Simulation summary

Pb3Mg2GeV2O12 (I4_1/acd) by r2SCAN+U → calculated smallest direct gap 2.41 eV
Gd3Al5O12 garnet by HSE06 → calculated energy band gap 5.99 eV; vs experiment: optical gap = 5.87 eV (garnet, UV/vis absorption)
CaOs3PtSb12 (R-3), temperature: 300 by Boltzmann equation in r2SCAN → mean phonon Γ/ω (r2SCAN, 300 K) 14.3 %
LaAsO (P2_1/m), (11-1) slab by r2SCAN → surface energy σ 0.67 J m⁻²